| crystal | symmetry | system | method | remark | result |
|---|---|---|---|---|---|
| Hf2Pt2Se7Te | #156 | - | r2SCAN+rVV10 | - | density ρ 8.180 g cm⁻³; average distance from each atom to its closest neighbor 2.611 Å; lattice parameter a 3.770 Å; c-axis lattice parameter 23.54 Å; average of the 6 shortest interatomic distances from the Hf site 2.673 Å |
| PbS2Sr | #123 | - | r²SCAN | - | cell volume per atom 27.1 Å3/atom |
| ordered Ti0.2Zr0.8 | #87 | - | PBEsol | - | near-Fermi-level density of states (DOS, window half-width ≈ 0.2 eV) 1.461 states/eV per atom; G_VRH 32.01 GPa; Hill-averaged Young's modulus 86.64 GPa; elastic constant C11 133.7 GPa; elastic constant C12 72.29 GPa; elastic constant C13 89.07 GPa |
| CoNi3Mn4 | Im-3m | - | PET-OMat-S (machine-learned potential) | - | G_VRH 65.86 GPa; Hill-averaged Young's modulus 174.3 GPa; highest Gamma-point phonon wavenumber of the calculated cell 273.5 cm-1; mixing energy relative to NiMn and CoMn in the Pm-3m structure -1.672 meV/atom; polycrystalline Poisson's ratio ν (Hill average) 0.323; polycrystalline P-wave velocity 5.714 km s⁻¹ |
| B2CdO6Si | #148 | - | HSE06 | without LO-TO splitting | highest-frequency Γ mode without LO–TO splitting 1281 cm-1 |
| wolframite-type MgMoO4 | - | (001)-plane biaxial strain: -3.6%, cell clamped out of plane | r2SCAN+rVV10 | - | strain energy 32.16 meV/atom; average in-plane normal stress (+ tensile, − compressive) -14.56 GPa |
| delafossite AgAlO2 | R-3m | at 3 GPa | PBEsol | - | lowest zone-center optical phonon frequency (negative if imaginary) 98.13 cm-1; mean phonon thermal conductivity κph at a temperature of 300 K 50.91 W m⁻¹ K⁻¹; in-plane (⊥ c) lattice thermal conductivity at 300 K 54.87 W m⁻¹ K⁻¹; κL,c(300 K) 42.99 W m⁻¹ K⁻¹; directionally averaged lattice thermal conductivity at 300 K without isotope scattering 51.56 W m⁻¹ K⁻¹ |
| In3Rh2 | #164 | at 16 GPa | PBEsol | - | calculated VBM–CBM gap 0.00 eV |